Computed values

| Crystal | Symmetry | Case | Functional | Remark | Result |
|---|---|---|---|---|---|
| ferroelectric orthorhombic zirconia | - | Y_Zr center | r2SCAN meta-GGA | - | number of unpaired electrons in the +1 charge state 0.0; number of unpaired electrons in the 0 charge state 1; number of unpaired electrons in the -1 charge state 0.0 |
| bixbyite indium oxide | Ia-3 | Ag_i center | r2SCAN meta-GGA | the spin is unsure; a lower state may be missing | number of unpaired electrons in the +3 charge state 2; number of unpaired electrons in the +2 charge state 1; number of unpaired electrons in the +1 charge state 0.0; Ag local moment for q = +3 (PAW sphere) 0.49 μ_B; Ag local moment for q = +2 (PAW sphere) 0.28 μ_B |
| cuprite (cuprous oxide) | - | Pt_Cu center | r2SCAN meta-GGA | the spin is unsure | number of unpaired electrons in the +1 charge state 0.0; number of unpaired electrons in the 0 charge state 1; number of unpaired electrons in the -1 charge state 0.0; Pt local moment for q = 0 (PAW sphere) 0.23 μ_B |
| rhombohedral BaTiO3 | R3m | In on Ba's site | r2SCAN meta-GGA | - | number of unpaired electrons in the +1 charge state 0.0; number of unpaired electrons in the 0 charge state 1; number of unpaired electrons in the -1 charge state 0.0; In local moment for q = 0 (PAW sphere) 0.45 μ_B |
| zinc-blende GeSi | F-43m | Br on Ge's site | r2SCAN meta-GGA | - | number of unpaired electrons in the +2 charge state 1; Br local moment for q = +2 (PAW sphere) 0.05 μ_B |
| hafnon (hafnium silicate) | - | B_i center | r2SCAN meta-GGA | the spin is unsure; a lower state may be missing | number of unpaired electrons in the +3 charge state 0.0; number of unpaired electrons in the +1 charge state 0.0; number of unpaired electrons in the -1 charge state 0.0; number of unpaired electrons in the -2 charge state 1; number of unpaired electrons in the -3 charge state 0.0; B local moment for q = -2 (PAW sphere) 0.26 μ_B |
| indium phosphide | - | As_i center | r²SCAN+rVV10 | the spin is unsure; a lower state may be missing; the guest may have taken a host atom's site | number of unpaired electrons in the +2 charge state 1; number of unpaired electrons in the +1 charge state 0.0; number of unpaired electrons in the 0 charge state 1; As local moment for q = +2 (PAW sphere) 0.04 μ_B; As local moment for q = 0 (PAW sphere) 0.01 μ_B |
| Al7 Ga1 N8 | Cm | Ni_i center, chemically ordered alloy | r2SCAN meta-GGA | a lower state may be missing | number of unpaired electrons in the +2 charge state 2; number of unpaired electrons in the +1 charge state 1; number of unpaired electrons in the 0 charge state 0.0; number of unpaired electrons in the -1 charge state 1; number of unpaired electrons in the -2 charge state 0.0; Ni local moment for q = +2 (PAW sphere) 1.36 μ_B |
| α-gallium oxide | R-3c | Fe_Ga center | r2SCAN meta-GGA | - | number of unpaired electrons in the +2 charge state 3; number of unpaired electrons in the 0 charge state 5; number of unpaired electrons in the -1 charge state 4; Fe local moment for q = +2 (PAW sphere) 2.48 μ_B; Fe local moment for q = 0 (PAW sphere) 4.12 μ_B; Fe local moment for q = -1 (PAW sphere) 3.61 μ_B |
| tungstenite (tungsten disulfide) | P6_3/mmc | Sb_W center | r²SCAN+rVV10 | - | number of unpaired electrons in the 0 charge state 1; number of unpaired electrons in the -1 charge state 0.0; number of unpaired electrons in the -2 charge state 1; Sb local moment for q = 0 (PAW sphere) 0.01 μ_B; Sb local moment for q = -2 (PAW sphere) 0.11 μ_B |
| HZO | Cmmm | Au_Zr center | r2SCAN meta-GGA | the spin is unsure | number of unpaired electrons in the +1 charge state 0.0; number of unpaired electrons in the 0 charge state 1; number of unpaired electrons in the -1 charge state 0.0; number of unpaired electrons in the -2 charge state 1; number of unpaired electrons in the -3 charge state 0.0; Au local moment for q = 0 (PAW sphere) 0.39 μ_B |
| 2H-WSe2 | P63/mmc | Br on Se's site | r²SCAN+rVV10 | - | number of unpaired electrons in the +1 charge state 0.0; number of unpaired electrons in the 0 charge state 1 |
| wurtzite InN | P63mc | interstitial O | r2SCAN meta-GGA | the spin is unsure; a lower state may be missing | number of unpaired electrons in the +2 charge state 2; number of unpaired electrons in the +1 charge state 1; O local moment for q = +2 (PAW sphere) 0.40 μ_B; O local moment for q = +1 (PAW sphere) 0.15 μ_B |
| Ge1 Si3 | P-4m2 | Cr_Ge center, chemically ordered alloy | r2SCAN meta-GGA | - | number of unpaired electrons in the 0 charge state 2; number of unpaired electrons in the -1 charge state 3; Cr local moment for q = 0 (PAW sphere) 2.60 μ_B; Cr local moment for q = -1 (PAW sphere) 2.82 μ_B |
| tetragonal lead titanate | - | P_i center | r2SCAN meta-GGA | the spin is unsure; a lower state may be missing | number of unpaired electrons in the +5 charge state 0.0; number of unpaired electrons in the +4 charge state 1; number of unpaired electrons in the +3 charge state 0.0; number of unpaired electrons in the -1 charge state 0.0; P local moment for q = +4 (PAW sphere) 0.20 μ_B |
| silicon carbodiimide nitride | Aea2 | Al_i center | r2SCAN meta-GGA | the spin is unsure; a lower state may be missing | number of unpaired electrons in the +3 charge state 0.0; number of unpaired electrons in the +1 charge state 0.0; number of unpaired electrons in the 0 charge state 1; number of unpaired electrons in the -1 charge state 0.0; number of unpaired electrons in the -3 charge state 0.0; number of unpaired electrons in the -4 charge state 1 |